First-principles data

Task: estimate the PBEsol (partly with r2SCAN force constants) + T-matrix and Boltzmann transport result for Zn_i in 3C-carborundum (q = +2, n_def = 1 × 10²⁰ cm⁻³, no scattering by free carriers) (remark: the same calculation in r2SCAN missed its lab check on dopants that give free carriers; the defect's scattering is probably a little low; may not be converged in the phonon mesh).
Answer: LTC at 300 K with a 20 nm boundary MFP 27.2 W m-1 K-1, LTC at 300 K with a 100 nm boundary MFP 55.6 W m-1 K-1 and LTC at 300 K with a 1000 nm boundary MFP 90.5 W m-1 K-1

Task: estimate the r2SCAN+rVV10//rev-vdW-DF2 result for the reaction MoO2Br2* → MoO2Br* + Br* on Si-terminated tetragonal MoSi2(112) (remark: the same calculation in rev-vdW-DF2 missed its lab check; the top lies below the separated reactants or products).
Answer: activation energy from the adsorbed reactant -0.08 eV and apparent activation energy relative to the gas-phase reactant -3.42 eV

Q: What does r2SCAN with spin–orbit coupling give for rock-salt TaC (Fm-3m) (remark: not checked against measurements)?
A: The G/A (ballistic) across (001) is 0.937 ×10¹⁵ S/m², the G/A (ballistic) across (110) is 1.07 ×10¹⁵ S/m², the G/A (ballistic) across (111) is 1.14 ×10¹⁵ S/m² and the ballistic conductance per area, mean over all planes is 1.07 ×10¹⁵ S/m².

Q: What does r2SCAN give for elemental ruthenium (Ru) (P63/mmc) (uniaxial strain εzz, z ⊥ (0001), εxx = εyy = εxy = 0)?
A: The interatomic distance for the most elongated Ru–Ru neighbor pair under 0% tensile strain is 2.641 Å, the interatomic distance for the most elongated Ru–Ru neighbor pair under 1.2% tensile strain is 2.662 Å, the interatomic distance for the most elongated Ru–Ru neighbor pair under 3% tensile strain is 2.693 Å and the interatomic distance for the most elongated Ru–Ru neighbor pair under 6% tensile strain is 2.745 Å.

Task: estimate the r2SCAN-D4//ωB97X-D3(BJ) result for the gas-phase dissociative ionization e⁻ + B(SH)3 → B(SH)2 + SH⁺ + 2 e⁻ (remark: not checked against measurements).
Answer: reaction threshold energy from thermochemistry at 0 K 14.46 eV

Q: What does PBEsol on r2SCAN+rVV10 geometries give for a substrate-free HfO2 film with a thickness of 5 cation layers, cut parallel to the (111) plane of the polar Pca21 crystal (P ∥ c, 4 HF(ads) per face, 45 Å² cell) (remark: not checked against measurements; some molecules are loosely bound and turn easily; sensitive to the arrangement of H)?
A: The vacuum level (VL) offset of the +P face with respect to the −P face is -2.42 eV.

Task: estimate the CCSD(T)//ωB97X-D3(BJ) result for the gas-phase dissociative electron attachment e⁻ + Et2O → CH3CHOCH2CH3 + H⁻ (parent molecule: diethyl ether) (remark: not checked against measurements).
Answer: reaction threshold energy from thermochemistry at 0 K 3.31 eV

Q: What does r2SCAN on r2SCAN+rVV10 geometries give for intact adsorbed HCl on bare (110) face of RuAl (adsorption density 1.00 nm⁻²) (remark: at best metastable, as a reacted form is lower)?
A: The surface work function in the presence of the adsorbate is 4.30 eV.